Simulation summary

1. OsAs12O20 (#197): r2SCAN net magnetic moment 0.00 μB/atom
2. BaZrTe3 (#62): r2SCAN net magnetic moment 0.00 μB/atom
3. Fe4Co5 (I4/mmm): r2SCAN net magnetic moment 2.32 μB/atom
4. InP3O9 (#9): r2SCAN net magnetic moment 0.00 μB/atom